Calculated properties

BaMg3Sn2 (C2/m), electrons | HSE06 + spin-orbit coupling | absolute Seebeck coefficient S(T = 900 K) at doping level N = 1e+18 cm⁻³ 20 uV/K | absolute Seebeck coefficient S(T = 900 K) at doping level N = 1e+19 cm⁻³ 19 uV/K | absolute Seebeck coefficient S(T = 900 K) at doping level N = 1e+20 cm⁻³ 17 uV/K | absolute Seebeck coefficient S(T = 900 K) at doping level N = 1e+21 cm⁻³ -11 uV/K
Ba3Nb6Si4O26 (P-62m), holes | r2SCAN + spin-orbit coupling (remark: The holes are so heavy that they may hop rather than move in bands, which the calculation assumes) | absolute Seebeck coefficient S(T = 900 K) at doping level N = 1e+18 cm⁻³ 823 uV/K | absolute Seebeck coefficient S(T = 900 K) at doping level N = 1e+19 cm⁻³ 624 uV/K | absolute Seebeck coefficient S(T = 900 K) at doping level N = 1e+20 cm⁻³ 426 uV/K | absolute Seebeck coefficient S(T = 900 K) at doping level N = 1e+21 cm⁻³ 222 uV/K